Calculated properties

[rev-vdW-DF2] TaNBr* dissociation into TaBr* and N* on the N-terminated ε-TaN(10-11) surface (remark: the saddle has no imaginary mode on a rigid slab): Ta-N bond length in the transition state (breaking bond) = 3.34 Å, Bader charge on the adsorbate in the transition state (net) = -0.60 e, ΔZPE‡ (forward) = -0.03 eV